{"compound": "non-crystalline In–Ga–Zn oxide with [In]:[Ga]:[Zn] = 2:1:3", "system": "O atom (bonded to 1 In and 3 Zn; to 1 In, 1 Ga and 2 Zn without the defect; 3.84 Å from the defect) at an O vacancy (charge 0; the missing O was bonded to 1 In, 1 Ga and 2 Zn; nearest metals Zn at 1.7 Å, In at 1.7 Å, Ga at 2.0 Å, Zn at 2.4 Å and Zn at 3.5 Å)", "method": "HSE06 on r2SCAN geometries", "remark": "such values missed their lab check; a learned potential made the glass; it may ionize in a larger cell; includes a lasting rearrangement of the glass; the sign means little, as η is near 1", "¹⁷O C_Q [MHz]": 1.54}
{"compound": "am-InGaZnO₄", "system": "O atom (neighbours Ga at 1.86 Å (which has 5 O), Ga at 1.88 Å (4 O), In at 2.31 Å (4 O), In at 2.42 Å (6 O); 3.77 Å from the defect) at an O vacancy (charge 0; the missing O was bonded to 3 In and 1 Zn; nearest metals In at 1.7 Å, Zn at 1.7 Å, In at 2.3 Å, In at 2.6 Å and Ga at 3.6 Å), broadened by 1 eV, energy scale aligned to the experimental peak of ZnO", "method": "r2SCAN with a full core hole", "remark": "not checked against measurements; a learned potential made the glass", "oxygen K-edge photoabsorption cross section at peak 1 of 2 [Mb]": 1.25, "O K-edge absorption cross section at the 2nd of 2 peaks [Mb]": 0.70}
{"compound": "amorphous GaZnO_x (Ga/Zn = 1/2)", "system": "Ga atom (bonded to 4 O at 1.82 to 1.90 Å), defect-free, melt-quenched sample 1", "method": "HSE06 on r2SCAN geometries", "remark": "such values missed their lab check; a learned potential made the glass", "quadrupole interaction constant C_Q of the ⁷¹Ga nucleus [MHz]": -10.6}
{"compound": "amorphous InGaO_x (In/Ga = 1/5)", "system": "Ga atom (with a share of the trapped electrons; neighbours O at 1.84, 1.87 and 1.93 Å; nearest metal Ga at 2.43 Å; 4.58 Å from the defect) at an O vacancy holding one H (charge -1; as H on metal; the missing O was bonded to 3 Ga; nearest metals Ga at 1.9 Å, Ga at 2.0 Å, Ga at 2.6 Å, Ga at 3.2 Å and Ga at 3.4 Å)", "method": "r2SCAN", "remark": "a learned potential made the glass; metals trap two of the electrons, and in HSE06 such forms are almost never as stable as charge +1", "excess s-electron population in the atomic sphere over that of the same atom in the absence of the defect": 0.07}
{"compound": "isolated neutral Ru–Au diatomic system", "system": "lowest-energy electronic solution found, vs. two non-interacting atoms", "method": "scalar-relativistic CCSD(T)", "remark": "not checked against measurements", "energy relative to the separated atoms at R = 1.5 Å [eV]": 27.16, "energy relative to the separated atoms at R = 1.6 Å [eV]": 17.06, "energy relative to the separated atoms at R = 1.8 Å [eV]": 6.018, "energy relative to the separated atoms at R = 2 Å [eV]": 0.873, "energy relative to the separated atoms at R = 2.2 Å [eV]": -1.316, "energy relative to the separated atoms at R = 2.4 Å [eV]": -2.066}
{"compound": "gaseous GeOF⁺", "system": "singlet, cation of: fluorooxogermanium", "method": "ωB97X-D3(BJ)", "Ge–O separation [angstrom]": 1.591, "Ge–F separation [angstrom]": 1.644, "angle subtended at Ge by F and O [degrees]": 180}
{"compound": "silicon dangling bond back-bonded to three silicon atoms near the interface of HfO₂ with Si(001)", "system": "0.6 Å into the Si from interface 1, the upper (001) face of Si against HfO2, total charge 0, reaction: Si-H → H in one of that atom's back bonds", "method": "r2SCAN + transition-state theory with a kT/h prefactor", "remark": "one path at one site in one model; the same calculation in HSE06 missed its lab check", "lg(kf/s⁻¹), ZPE-corrected, at 125 °C": -4.3, "lg(kf/s⁻¹), ZPE-corrected, at 400 °C": 3.0}
{"compound": "gaseous AlBr", "method": "PBE0-D3(BJ)", "d_Al-Br (central atom-ligand bond) [angstrom]": 2.313, "IAO atomic charge at the Al centre [e]": 0.33, "Bader charge of the central Al atom [e]": 0.83}
{"compound": "reactant complex of the gas-phase reaction HfCp2Cl2 + Si(OH)(NH2)3 → Hf(OSi(NH2)3)Cp2Cl + HCl", "system": "singlet; second reactant: a molecular model of a silanol on nitride; surface modeled: silicon nitride", "method": "r2SCAN-D4//ωB97X-D3(BJ)", "remark": "not checked against measurements", "relative enthalpy at 298 K (vs. separated reactants) [kJ/mol]": -33.2}
{"compound": "gas-phase reaction Al(C2H5)2Cl → Al(C2H5)2 + Cl", "method": "a collision-limit estimate on ωB97M-V//PBE0-D3(BJ) with Lindemann falloff", "remark": "not checked against measurements", "lg(k_upper / s⁻¹) at 300 °C, 100 Pa of N₂": -30.8}
{"compound": "monocation [Cu(C₂H₇NO)₂]⁺ in water solution", "system": "linear, singlet, ligand bound by 2 amine N, protonated at alcohol O ×2; ligand, in any protonation state: ethanolamine", "method": "ωB97M-V/SMD//B3LYP-D4 with no outer waters", "highest occupied MO energy [eV]": -8.888, "lowest unoccupied MO energy (orbital may be spatially diffuse) [eV]": 0.822, "continuum-model energy of solvation [kJ/mol]": -246.1, "total dipole moment (COM origin) [D]": 5.83}
{"compound": "w-Al₀.₆₇Sc₀.₃₃N with Be at 18.8% of the metal sites and charge-balancing vacancies at 6.25% of the N sites", "system": "cell and ions relaxed to zero stress, one Al₂₃Sc₁₆Be₉N₄₅ SQS cell, single ferroelectric domain", "method": "r2SCAN+rVV10", "remark": "not checked against measurements", "C11 [GPa]": 253, "C12 [GPa]": 139, "C13 [GPa]": 118, "C33 [GPa]": 172, "C44 [GPa]": 99}
{"compound": "a-SiN:H with 20 at.% H (Si₄₄N₆₂H₂₆ model)", "system": "reaction Si-H + H2O → Si-OH + H2 of one molecule with one Si-H bond, for one representative 1.48 Å bond, attacked Si with Si–H 1.48 Å and Si–N 1.73, 1.74 and 1.81 Å, leaving H bonded to 1 Si", "method": "r2SCAN on r2SCAN+rVV10 geometries", "remark": "not checked against measurements; the glass is a bond-switching model", "initial-state energy (molecule next to the bond) referenced to the free gas and the bare glass [eV]": -0.47}
{"compound": "β-silicon nitride", "space_group": "No. 176", "system": "osmium-on-silicon substitution, spin state with total moment 0 μB for defect charge 0 and 1 μB for defect charge -1", "method": "HSE06", "acceptor level (0/-) above Ev [eV]": 3.43, "acceptor level (0/-) below Ec [eV]": 2.34}
{"compound": "aqueous half-reaction [MoO3Cl]⁻ + H2O + e⁻ ⇌ [MoO2Cl(OH)2]²⁻", "method": "PBE0-D3(BJ)/SMD//B3LYP-D4 with 12 explicit outer waters", "remark": "the method's mean absolute error on like measurements is 0.19 V", "standard reduction potential E° versus the standard hydrogen electrode [V]": -0.41}
{"compound": "antipolar orthorhombic (Pbca) ZrO2 with La on 3.12% of the cation sites and F on 1.56% of the anion sites", "system": "stress-free, one quasi-random Zr31LaO63F cell", "method": "HSE06 on r2SCAN+rVV10 geometries", "remark": "not checked against measurements", "offset of the highest occupied level from that of the polar Pca2_1 phase, aligned at the anions [eV]": -0.06, "CBM relative to the polar Pca21 phase's CBM, anion-aligned [eV]": -0.19}
{"compound": "Ti(OH)₃-NHTi(OH)₃ + H₂SO₄ reaction in water (Ti–N cleavage, cluster model of an oxidized Ti nitride surface)", "system": "reactants plus 3 explicit H2O, preformed etchant complex conc. 1 M, incoming group attaches to the metal first", "method": "LC-ωPBE-D3(BJ)/SMD//B3LYP-D4", "remark": "this method missed its lab check; no saddle was found, so a constrained structure stands in for it; includes the metal's uptake of water; the metal may hold too few waters; forms with a further bridge, which can be much lower, were left out", "relative Gibbs energy of TS3 (Ti-N scission, 25 °C, separated reactants = 0) [kJ/mol]": -46.6}
{"compound": "loss of one Cl atom from adsorbed MoOCl₄ to the Mo(110) surface, leaving MoOCl₃* and Cl*, at a chlorine precoverage of 5.3 atoms per nm²", "system": "cell cross-section 1.12 nm^2", "method": "rev-vdW-DF2", "remark": "this method missed its lab check on clean surfaces' barriers; the layer rearranges into a higher form than its reference, and a lower one may exist; it may split as it lands", "ETS − EIS, with the adsorbed reactant as initial state [eV]": 0.32, "transition-state energy relative to the separately adsorbed products [eV]": 0.83}
{"compound": "wurtzite AlN with Ca on 8.33% of the cation sites and Zr on 8.33% of the cation sites", "system": "stress-free, one quasi-random Al40Ca4Zr4N48 cell", "method": "r2SCAN", "remark": "not checked against measurements", "lattice parameter a [angstrom]": 3.211, "cell length c [angstrom]": 5.057}
{"compound": "gas-phase dissociative ionization e⁻ + In(MeCp)Me → In(MeCp) + CH3⁺ + 2 e⁻", "method": "B2GP-PLYP-D3(BJ)//ωB97X-D3(BJ)", "remark": "not checked against measurements", "thermochemical onset at 0 K [eV]": 9.91}
{"compound": "gaseous RhH2Cl", "system": "name: chlorodihydridorhodium", "method": "r2SCAN-D4//ωB97X-D3(BJ)", "remark": "not checked against measurements; a species has a lower, rearranged form", "vertical IE [eV]": 9.28, "EA_vert [eV]": 1.37, "adiabatic EA [eV]": 2.33}
{"compound": "perovskite polymorph of SrTiO₃", "system": "(001) film at +0.5% biaxial strain, space group Ima2, pseudocubic axes a ≤ b", "method": "LDA", "remark": "not checked against measurements; its symmetry isn't settled; omits the quantum motion that keeps real SrTiO3 non-polar", "average a-axis polar displacement of titanium atoms [angstrom]": 0.038, "mean Ti polar displacement along the b axis [angstrom]": 0.038, "average polar shift of Ti in the c direction [angstrom]": 0.000}
{"compound": "CH₃OH adsorbed on ethylbenzene-precovered Ru(0001) (1.3 PhEt/nm²)", "system": "1.59 nm² cell, PhEt: ethylbenzene", "method": "rev-vdW-DF2", "remark": "this method missed its lab check on clean surfaces; the clean surface's cell may differ in width", "shift in adsorption energy vs. the clean surface (positive if weaker) [eV]": 0.14}
{"compound": "a free-standing (110) film of 6 cation layers cut from tetragonal (P42/nmc) ZrO2", "system": "indexed on a 3.6 × 3.6 × 5.2 Å cell, with 2 HF taken up on each face per 26 Å² cell", "method": "r2SCAN+rVV10", "remark": "the same calculation in HSE06 missed its lab check; sensitive to the arrangement of H; the k-mesh can miss a band edge", "ionization energy from the bulk VBM averaged over both surfaces [eV]": 7.58}
{"compound": "anatase TiO₂ co-doped with 2 Sc substituting for Ti and 2 interstitial Li per 8 formula units", "system": "lowest in energy of the arrangements tried, relaxed to σij = 0, P1̄ space group", "method": "r2SCAN+rVV10", "remark": "not checked against measurements; functionals give different space groups", "normalised weight w_O at the valence band edge": 0.95, "normalised weight w_Ti at the valence band edge": 0.05, "relative contribution of Ti orbitals to the CB edge": 0.97}
{"compound": "gas-phase reaction AsCl2(NHMe) → AsCl2 + NHMe", "method": "r2SCAN-D4//PBE0-D3(BJ)", "remark": "not checked against measurements", "reaction enthalpy for bond cleavage at 298 K [kJ/mol]": 251.5}
{"compound": "NMe3 adsorbed on a free monolayer of MoS2", "system": "non-dissociative adsorption, θ = 0.72 nm⁻²", "method": "r2SCAN+rVV10", "min. nonbonded d(N···S), N in adsorbate, S in surface [angstrom]": 3.28}
{"compound": "Ru₇B₃", "space_group": "No. 186", "system": "relaxed using the r2SCAN functional", "method": "r2SCAN + spin-orbit coupling", "Sharvin conductance per unit area through the (0001) plane [×10¹⁵ S/m²]": 0.535, "Sharvin conductance per unit area through the (101̄0) plane [×10¹⁵ S/m²]": 0.440, "Sharvin conductance per unit area through the (112̄0) plane [×10¹⁵ S/m²]": 0.441, "Sharvin conductance per unit area through the (101̄1) plane [×10¹⁵ S/m²]": 0.526}
{"compound": "loss of one Cl atom from adsorbed Al(CH₃)₂Cl₂ to the Al/Rh-terminated RhAl(110) surface, leaving Al(CH₃)₂Cl* and Cl*", "method": "RPBE//rev-vdW-DF2", "remark": "no saddle was found on the path", "peak energy of the proposed reaction pathway with respect to the adsorbed reactant [eV]": 0.46}
{"compound": "reaction Rh(EtCp)(chd)* → Rh(chd)* + (EtCp)* on Rh(211)", "system": "chd: 1,3-cyclohexadiene", "method": "rev-vdW-DF2", "remark": "this method puts whole depositions too far uphill", "ΔrE for separately adsorbed species [eV]": -1.62}
{"compound": "gas-phase bond fission of SbCl₂(NCO) yielding SbCl(NCO) + Cl", "method": "ωB97M-V//ωB97X-D3(BJ)", "remark": "not checked against measurements", "dissociation energy at 0 K [eV]": 3.37}
{"compound": "MgO", "space_group": "Fm-3m", "system": "Li on Mg's site, in its lowest form at each charge", "method": "HSE06", "remark": "not checked against measurements", "relaxation volume in charge state -1 with the Fermi level at the valence band maximum [Å^3]": 0.3, "relaxation volume of the defect with charge -1, electron chemical potential at the CBM [Å^3]": -10.0, "gradient of formation energy against tensile biaxial strain, (001) plane, charge -1, p-type limit (EF at VBM) [meV/%]": -4, "strain derivative of the defect formation energy under uniaxial tension along [110], charge state -1, Fermi level at the VBM [meV/%]": -2}